Calculated properties

| compound | space group | functional | crystal density [g/cm^3] | energy relative to the most stable decomposition products [meV/atom] | cohesive energy [eV atom⁻¹] |
|---|---|---|---|---|---|
| monoclinic AgHg2InS4 | Cm | r²SCAN | 6.15 | 36 | 2.62 |